{"formula": "orthorhombic Ti6MoCo5", "sg": "Immm", "xc": "EAM (force field)", "minimum optical phonon frequency ω_min at the Γ point (imaginary modes negative) [cm^-1]": 44.19}
{"formula": "hexagonal SrAuAg", "sg": "P-6m2", "xc": "PBEsol", "minimum optical phonon frequency ω_min at the Γ point (imaginary modes negative) [cm^-1]": 62.18}
{"formula": "monoclinic Rh3Ni2CuAl6", "sg": "C2/m", "xc": "MACE-MPA-0 (machine-learned potential)", "ΔHf [eV/atom]": -0.80}
{"formula": "orthorhombic Bi2TiO5", "sg": "Cmc2_1", "case": "oxygen-site sulfur (1-fold site), on 1 of 20 sublattice sites", "xc": "HSE06", "computed largest gap near EF [eV]": 3.596, "computed energy separation between the highest filled and lowest empty states [eV]": 3.596}
{"formula": "rhombohedral Pb4SnS5", "sg": "R-3m", "xc": "PBEsol", "volume [Å^3/atom]": 25.3}
{"formula": "uranyl difluoride (UO2F2)", "case": "two-dimensional crystal", "xc": "rVV10+SOC", "ionization energy [eV]": 8.96}
{"formula": "BaY2O4", "sg": "Fd-3m", "case": "neutral Y interstitial, 28-atom cell", "xc": "r2SCAN", "remark": "doubtful", "net spin magnetization integrated over the cell [Bohr magnetons]": 0.967}
{"formula": "triclinic Y8GaAl2", "sg": "P-1", "case": "neutral gallium interstitial, 33-atom simulation cell", "xc": "r2SCAN", "max. displacement of host atoms [angstrom]": 0.786}
{"formula": "ZrSSe", "case": "two-dimensional crystal", "xc": "PBEsol", "remark": "doubtful", "ionization energy [eV]": 5.76}
{"formula": "monoclinic Zr2Pt2S3Se5", "sg": "Pm", "xc": "HSE06", "remark": "doubtful: it includes the strain energy of another functional's geometry", "ΔHf [eV/atom]": -1.01}
{"formula": "monoclinic Fe4Pt2Pd2Ni", "sg": "C2/m", "case": "(100) face, film thickness 10.7 Å", "xc": "PET-OMat-S (machine-learned potential)", "surface energy σ [J/m^2]": 1.89}
{"formula": "TiMo2Al", "sg": "F-43m", "case": "(110) surface, 11.0 Å film", "xc": "PET-OMat-S (machine-learned potential)", "surface energy σ [J/m^2]": 2.04}